formula & symmetry & lab value & theory & result \\
\hline
PbTi$_2$F$_{10}$ & P-1 & - & r2SCAN & crystal density 4.63 g/cc; energy relative to the most stable decomposition products -4 meV atom⁻¹; cohesion energy 5.03 eV atom⁻¹ \\
BaAl$_2$Te$_4$ & P4/nbm & - & PBE & crystal density 4.58 g/cc; energy relative to the most stable decomposition products -64 meV atom⁻¹; cohesion energy 3.54 eV atom⁻¹ \\
Na2CdSnSe4 & Pc & - & r2SCAN+rVV10 & crystal density 4.06 g/cc; energy relative to the most stable decomposition products 37 meV atom⁻¹; cohesion energy 3.09 eV atom⁻¹ \\
LaOs$_4$Sb$_{12}$ & Im-3 & - & r2SCAN & crystal density 9.54 g/cc; energy relative to the most stable decomposition products -32 meV atom⁻¹; cohesion energy 4.20 eV atom⁻¹; D(E$_F$) 0.58 per eV per atom \\
Be$_2$GaC & P-3m1 & - & r2SCAN & crystal density 4.11 g/cc; energy relative to the most stable decomposition products 337 meV atom⁻¹; D(E$_F$) 0.17 per eV per atom \\
Cs$_3$Co$_2$Al$_4$F$_{21}$ & C222$_1$ & - & r2SCAN+rVV10 & crystal density 4.02 g/cc; energy relative to the most stable decomposition products 27 meV atom⁻¹; cohesion energy 4.83 eV atom⁻¹ \\
Cs$_3$K$_2$Co$_2$F$_{12}$ & Pm & - & r2SCAN+U & crystal density 4.00 g/cc; energy relative to the most stable decomposition products 28 meV atom⁻¹ \\
CaMgP2S6 & R3 & - & r2SCAN & crystal density 2.25 g/cc; energy relative to the most stable decomposition products 37 meV atom⁻¹; cohesion energy 3.87 eV atom⁻¹ \\
B2H6 & P21/c & B2H6 (phase not stated): density = 0.577 g/cm³ (90 K, solid diborane) & r2SCAN+rVV10 & crystal density 0.66 g/cc; cohesion energy 3.37 eV atom⁻¹ \\
3R-indium monoselenide & - & density = 5.59 g/cm³ (rhombohedral) & r2SCAN+rVV10 & crystal density 5.47 g/cc; energy relative to the most stable decomposition products -42 meV atom⁻¹; cohesion energy 3.33 eV atom⁻¹ \\
CsOsO$_3$F$_3$ & P-1 & - & r2SCAN+rVV10 & crystal density 5.32 g/cc; energy relative to the most stable decomposition products -64 meV atom⁻¹; cohesion energy 4.46 eV atom⁻¹ \\
Hf$_2$Zr$_2$In & I4/mmm & - & r2SCAN & crystal density 9.61 g/cc; cohesion energy 5.45 eV atom⁻¹; D(E$_F$) 1.03 per eV per atom \\